DFT results

At the PBE0 level, cubic LaO6OsRa2 (space group Fm-3m) shows a formation energy of -2.46 eV per atom.
According to r²SCAN+rVV10, orthorhombic Au3Bi2K3 (space group Pmmn) has a formation energy of -0.33 eV per atom.